## cleavage of the Ge–O bond by aqueous HF2⁻ in the GeCl3-OGeH3 cluster model of GeO2, 3 further explicit waters, etchant at 1 mol/L, associative path
ωB97M-V/SMD//B3LYP-D4 results
remark: this method missed its lab check; no saddle was found, so a constrained structure stands in for it
ΔG of TS1 for Ge-F bond formation at 25 °C with respect to the separate reactants: 39.1 kJ mol⁻¹

## the aqueous cleavage of the Ge-Cl bond of Ge(OH)3-Cl by OH⁻, 3 further explicit waters, etchant at 1 mol/L, associative path
LC-ωPBE-D3(BJ)/SMD//B3LYP-D4 results
remark: this method missed its lab check; in ωB97M-V/SMD it lies below a neighboring minimum, so is no barrier from that side
ΔG of TS1 for Ge-O bond formation at 25 °C with respect to the separate reactants: 15.0 kJ mol⁻¹
Gibbs energy ΔG of transition state 2 (transfer of hydrogen) relative to the infinitely separated reactants at 25 °C: 19.6 kJ mol⁻¹
Gibbs free energy of the third transition state (Ge–Cl cleavage with 2 H transfers) relative to the separated reactants at 25 °C: 13.7 kJ mol⁻¹

## Si-F cleavage by H2O(l) in SiH3-F, 3 further explicit waters, in pure water, associative path
ωB97M-V/C-PCM//B3LYP-D4 results
remark: this method missed its lab check; no saddle was found, so a constrained structure stands in for it; in ωB97M-V/SMD it lies below a neighboring minimum, so is no barrier from that side
ΔG of TS1 for Si-O bond formation at 25 °C with respect to the separate reactants: 21.6 kJ mol⁻¹

## aqueous cleavage of the Ge-O bond of GeH(GeH3)2-OH (a cluster model of germanium) by HF with H3O⁺, 3 further explicit waters, etchant at 1 mol/L, its parts already together, associative path
ωB97M-V/SMD//B3LYP-D4 results
remark: this method missed its lab check; a structure keeps a stray imaginary mode
Gibbs free energy of the first transition state (Ge-F bond formation and H transfer) relative to the separated reactants at 25 °C: 8.7 kJ mol⁻¹

## aqueous-phase reaction of H3PO4 with GeH(GeH3)2–OH (germanium cluster model) that breaks the Ge–O bond, 3 further explicit waters, etchant at 1 mol/L, associative path
ωB97M-V/SMD//B3LYP-D4 results
remark: this method missed its lab check; no saddle was found, so a constrained structure stands in for it
ΔG of TS1 for Ge-O bond formation at 25 °C with respect to the separate reactants: 46.8 kJ mol⁻¹
ΔG of TS2 vs. separated reactants (Ge–O cleavage, 25 °C): 13.1 kJ mol⁻¹

## the aqueous oxidation of the In-As bond of In(OH)2(H2O)-AsH2 (a cluster model of InAs) by H2O2, 3 further explicit waters, etchant at 1 mol/L, multistep oxidation
ωB97M-V/C-PCM//B3LYP-D4 results
remark: this method missed its lab check; probably too high, as this functional overestimates saddles with a long O-O bond; includes the metal's uptake of water; the metal may hold too few waters
Gibbs energy of the first transition state relative to the separated reactants (As-O forms, O-O breaks and 2 H transfers, 25 °C): 117.1 kJ/mol

## Ge wet-etch step modeled by Ge-Ge cleavage of the Ge(GeH3)3-GeH3 cluster with F⁻(aq), 3 further explicit waters, etchant at 1 mol/L, direct path with no adduct
ωB97M-V/C-PCM//B3LYP-D4 results
remark: this method missed its lab check; in ωB97M-V/SMD it lies below a neighboring minimum, so is no barrier from that side
ΔG‡ of the first step (concerted Ge–F formation and Ge–Ge cleavage) measured from the separated reactants at 25 °C: 139.6 kJ mol⁻¹

## Ge–O bond cleavage in GeF3-OGe(OH)3 (a cluster model of GeO2) by H3PO4 in aqueous solution, 3 further explicit waters, etchant at 1 mol/L, associative path
LC-ωPBE-D3(BJ)/SMD//B3LYP-D4 results
remark: this method missed its lab check; no saddle was found, so a constrained structure stands in for it; in ωB97M-V/SMD it lies below a neighboring minimum, so is no barrier from that side
Gibbs free energy of the first transition state (Ge-O bond formation and H transfer) relative to the separated reactants at 25 °C: 16.2 kJ mol⁻¹

## the aqueous oxidation of the Si-H bond of Si(SiH3)(CH3)(OH)-H (a cluster model of silicon with carbon) by H2O2, 3 further explicit waters, etchant at 1 mol/L, multistep oxidation
LC-ωPBE-D3(BJ)/SMD//B3LYP-D4 results
remark: this method missed its lab check; in ωB97M-V/SMD it lies below a neighboring minimum, so is no barrier from that side
free energy of TS1 with respect to the isolated reactants at 25 °C (Si–O formation with 2 H transfers): 91.9 kJ mol⁻¹

## attack of the F⁻ ion on Si(SiH3)3–Cl (a cluster mimicking halogen-etched silicon) with Si–Cl bond cleavage under aqueous conditions, 3 further explicit waters, etchant at 1 mol/L, associative path
ωB97M-V/C-PCM//B3LYP-D4 results
remark: this method missed its lab check; no saddle was found, so a constrained structure stands in for it; in ωB97M-V/SMD it lies below a neighboring minimum, so is no barrier from that side
ΔG of TS1 for Si-F bond formation at 25 °C with respect to the separate reactants: 34.8 kJ mol⁻¹

## Si–H bond cleavage in SiH3-H by HF in aqueous solution, 3 further explicit waters, etchant at 1 mol/L, associative path
LC-ωPBE-D3(BJ)/SMD//B3LYP-D4 results
remark: this method missed its lab check; in ωB97M-V/SMD it lies below a neighboring minimum, so is no barrier from that side
free energy of TS1 with respect to the isolated reactants at 25 °C (Si–F formation with 2 H transfers): 81.3 kJ mol⁻¹
G_rel of the second TS (Si–H bond rupture with H transfer, 25 °C, zero at the isolated reactants): 75.3 kJ mol⁻¹

## aqueous-phase hydrolytic Si–Br bond scission facilitated by HF in the Si(SiH3)3–Br cluster representing a halogen-etched Si surface, 3 further explicit waters, etchant at 1 mol/L, associative path
ωB97M-V/SMD//B3LYP-D4 results
remark: this method missed its lab check; no saddle was found, so a constrained structure stands in for it
ΔG of TS1 for Si-O bond formation at 25 °C with respect to the separate reactants: 38.6 kJ mol⁻¹

## splitting of the Ge–Ge bond of the SiGe model cluster Ge(GeH3)(SiH3)(OH)-GeH3 on reaction with the F⁻ anion under aqueous conditions, 3 further explicit waters, etchant at 1 mol/L, direct path with no adduct
r2SCAN-D4/SMD//B3LYP-D4 results
remark: this method missed its lab check; the vibrations don't confirm a saddle
ΔG‡ of the first step (concerted Ge–F formation and Ge–Ge cleavage) measured from the separated reactants at 25 °C: 120.0 kJ mol⁻¹

## aqueous cleavage of the Si-O bond of Si(OH)3-OSi(OH)3 (a cluster model of SiO2) by water (helped by NH4⁺), 3 further explicit waters, etchant at 1 mol/L, associative path
PBE0-D3(BJ)/SMD//B3LYP-D4 results
remark: this method missed its lab check; in ωB97M-V/SMD it lies below a neighboring minimum, so is no barrier from that side
ΔG of TS1 for Si-O bond formation at 25 °C with respect to the separate reactants: 57.6 kJ mol⁻¹
Gibbs energy ΔG of transition state 2 (transfer of hydrogen) relative to the infinitely separated reactants at 25 °C: 65.4 kJ mol⁻¹

## Ge–H oxidation reaction between the germanium model cluster GeH(GeH3)F-H and H2O2 in water, 3 further explicit waters, etchant at 1 mol/L, multistep oxidation
ωB97M-V/C-PCM//B3LYP-D4 results
remark: this method missed its lab check; in ωB97M-V/SMD it lies below a neighboring minimum, so is no barrier from that side
free energy of TS1 with respect to the isolated reactants at 25 °C (Ge–O formation with 2 H transfers): 73.2 kJ mol⁻¹

## cleavage of the Si–O bond by aqueous HF2⁻ in the SiF3-OSiH3 cluster model of SiO2, 3 further explicit waters, etchant at 1 mol/L, associative path
PBE0-D3(BJ)/SMD//B3LYP-D4 results
remark: this method missed its lab check; in ωB97M-V/SMD it lies below a neighboring minimum, so is no barrier from that side
Gibbs free energy of the first transition state (Si-F bond formation and H transfer) relative to the separated reactants at 25 °C: 25.5 kJ mol⁻¹
Gibbs energy ΔG of transition state 3 (hydrogen transfer step) with respect to infinitely separated reactants at 25 °C: -29.2 kJ mol⁻¹

## hydrolytic Ge–Si cleavage facilitated by aqueous F⁻ in a GeH2(SiH3)-SiH3 cluster representing SiGe, 3 further explicit waters, etchant at 1 mol/L, direct path with no adduct
ωB97M-V/C-PCM//B3LYP-D4 results
remark: this method missed its lab check; no saddle was found, so a constrained structure stands in for it
first-step Gibbs energy barrier relative to the infinitely separated reactants (Ge–O bond making, Ge–Si bond breaking and H transfer, 25 °C): 167.4 kJ mol⁻¹

## cleavage of the Si–Ge bond by aqueous NH2O⁻ in the SiH2(GeH3)-GeH3 cluster model of SiGe, 3 further explicit waters, etchant at 1 mol/L, associative path
LC-ωPBE-D3(BJ)/SMD//B3LYP-D4 results
remark: this method missed its lab check; no saddle was found, so a constrained structure stands in for it
ΔG of TS1 for Si-O bond formation at 25 °C with respect to the separate reactants: 30.7 kJ mol⁻¹

## aqueous cleavage of the Si-N bond of Si(OH)3-NHSiH3 (a cluster model of silicon nitride) by H2O2 (keeping its O-O bond), 3 further explicit waters, etchant at 1 mol/L, associative path
ωB97M-V/SMD//B3LYP-D4 results
remark: this method missed its lab check; in ωB97M-V/SMD it lies below a neighboring minimum, so is no barrier from that side
Gibbs free energy of the first transition state (Si-O bond formation and H transfer) relative to the separated reactants at 25 °C: 84.8 kJ mol⁻¹
Gibbs energy ΔG of transition state 2 (transfer of hydrogen) relative to the infinitely separated reactants at 25 °C: 83.1 kJ mol⁻¹

## Si–Si bond cleavage in the silicon cluster model SiH3-SiH3 by HF in water, 3 further explicit waters, etchant at 1 mol/L, associative path
PBE0-D3(BJ)/SMD//B3LYP-D4 results
remark: this method missed its lab check; in ωB97M-V/SMD it lies below a neighboring minimum, so is no barrier from that side
free energy of TS1 with respect to the isolated reactants at 25 °C (Si–F formation with 2 H transfers): 83.4 kJ mol⁻¹

## Si–O bond cleavage in Si(OSiH3)F2-OSiH3 (a cluster model of SiO2) by HF in aqueous solution, 1 further explicit water, etchant at 1 mol/L, associative path
ωB97M-V/SMD//B3LYP-D4 results
remark: this method missed its lab check; in ωB97M-V/SMD it lies below a neighboring minimum, so is no barrier from that side
Gibbs free energy of the first transition state (Si-F bond formation and H transfer) relative to the separated reactants at 25 °C: 44.8 kJ mol⁻¹

## Si-O bond-breaking step in wet etching of low-k SiCOH (modeled by the Si(CH3)3-OSiH3 cluster) by HF in water, 3 further explicit waters, etchant at 1 mol/L, associative path
ωB97M-V/C-PCM//B3LYP-D4 results
remark: this method missed its lab check; in ωB97M-V/SMD it lies below a neighboring minimum, so is no barrier from that side
free energy of TS1 with respect to the isolated reactants at 25 °C (Si–F formation with 2 H transfers): 120.4 kJ mol⁻¹
ΔG‡ of TS2 (Si–O scission with 2 H transfers, 25 °C) measured from the separated reactants: 117.5 kJ mol⁻¹

## Si–N bond-breaking reaction between NH3 and Si(NH2)2F-NHSiH3 (silicon nitride in the cluster approximation) under aqueous conditions, 3 further explicit waters, etchant at 1 mol/L, associative path
r2SCAN-D4/SMD//B3LYP-D4 results
remark: this method missed its lab check; the vibrations don't confirm a saddle
Gibbs free energy of the first transition state (Si-O bond formation and H transfer) relative to the separated reactants at 25 °C: 44.9 kJ mol⁻¹

## aqueous oxidation of the Si-Si bond of SiH(OSiH3)2-SiH3 (a cluster model of silicon's native oxide) by H2O2, 3 further explicit waters, etchant at 1 mol/L, multistep oxidation
r2SCAN-D4/SMD//B3LYP-D4 results
remark: this method missed its lab check; in ωB97M-V/SMD it lies below a neighboring minimum, so is no barrier from that side
Gibbs free energy of the first transition state (Si-O bond formation and H transfer) relative to the separated reactants at 25 °C: 51.4 kJ mol⁻¹

## hydrolytic cleavage of the Si-Si bond of SiH2(OH)-SiF3 in liquid water (cluster model for Si), 3 further explicit waters, in pure water, associative path
LC-ωPBE-D3(BJ)/SMD//B3LYP-D4 results
remark: this method missed its lab check; in ωB97M-V/SMD it lies below a neighboring minimum, so is no barrier from that side; the vibrations don't confirm a saddle
ΔG of TS1 for Si-O bond formation at 25 °C with respect to the separate reactants: 27.1 kJ mol⁻¹

## germanium–hydrogen bond scission in GeH3-H on reaction with OH⁻ under aqueous conditions, 3 further explicit waters, etchant at 1 mol/L, associative path
ωB97M-V/SMD//B3LYP-D4 results
remark: this method missed its lab check; in ωB97M-V/SMD it lies below a neighboring minimum, so is no barrier from that side
ΔG of TS1 for Ge-O bond formation at 25 °C with respect to the separate reactants: 101.0 kJ mol⁻¹

## cleavage of the Ge–Sn bond by aqueous HF2⁻ in the GeH3-SnH3 cluster model of GeSn, 3 further explicit waters, etchant at 1 mol/L, direct path with no adduct
PBE0-D3(BJ)/SMD//B3LYP-D4 results
remark: this method missed its lab check; no saddle was found, so a constrained structure stands in for it
Gibbs free energy of the first transition state (Ge-F bond formation and Ge-Sn bond cleavage) relative to the separated reactants at 25 °C: 122.8 kJ mol⁻¹
G_rel(TS2) at 25 °C (Ge–O bond making, isolated reactants = 0): 122.9 kJ mol⁻¹

## aqueous oxidation of the Si-Ge bond of SiH-Ge at a corner of a ten-atom cage cut from silicon and capped with H, as on a (111) face, with Si elsewhere (a cluster model of SiGe) by H2O2, 3 further explicit waters, etchant at 1 mol/L, multistep oxidation
LC-ωPBE-D3(BJ)/SMD//B3LYP-D4 results
remark: this method missed its lab check; in ωB97M-V/SMD it lies below a neighboring minimum, so is no barrier from that side
free energy of TS1 with respect to the isolated reactants at 25 °C (Si–O formation with 2 H transfers): 105.4 kJ mol⁻¹

## cleavage of the Si–O bond by aqueous HF2⁻ in the SiF3-OSi(OSiH3)3 cluster model of SiO2, 3 further explicit waters, etchant at 1 mol/L, associative path
ωB97M-V/SMD//B3LYP-D4 results
remark: this method missed its lab check; no saddle was found, so a constrained structure stands in for it
ΔG of TS1 for Si-F bond formation at 25 °C with respect to the separate reactants: 24.1 kJ mol⁻¹
ΔG‡ of TS4 (Si–O bond scission) measured from the separated reactants at 25 °C: -29.6 kJ mol⁻¹

## Si-O bond breaking by F⁻(aq) in SiO2 modeled as a Si(OH)F2-OSiH3 cluster, 3 further explicit waters, etchant at 1 mol/L, associative path
ωB97M-V/SMD//B3LYP-D4 results
remark: this method missed its lab check; no saddle was found, so a constrained structure stands in for it
ΔG of TS1 for Si-F bond formation at 25 °C with respect to the separate reactants: 31.3 kJ mol⁻¹

## wet-chemical Si-Si bond oxidation by aqueous peracetic acid in a SiH(SiH3)(OH)-SiH3 cluster representing silicon, 3 further explicit waters, etchant at 1 mol/L, multistep oxidation
ωB97M-V/SMD//B3LYP-D4 results
remark: this method missed its lab check; in ωB97M-V/SMD it lies below a neighboring minimum, so is no barrier from that side
free energy of TS1 with respect to the isolated reactants at 25 °C (Si–O formation with 2 H transfers): 70.4 kJ mol⁻¹

## aqueous cleavage of the Si-N bond of Si(SiH3)(NH2)2-NHSiH3 (a cluster model of silicon-rich nitride) by HF with H3O⁺, 3 further explicit waters, etchant at 1 mol/L, its parts already together, associative path
r2SCAN-D4/SMD//B3LYP-D4 results
remark: this method missed its lab check; in ωB97M-V/SMD it lies below a neighboring minimum, so is no barrier from that side
ΔG of TS1 for Si-F bond formation at 25 °C with respect to the separate reactants: -15.7 kJ mol⁻¹
Gibbs energy ΔG of transition state 3 (hydrogen transfer step) with respect to infinitely separated reactants at 25 °C: -73.9 kJ mol⁻¹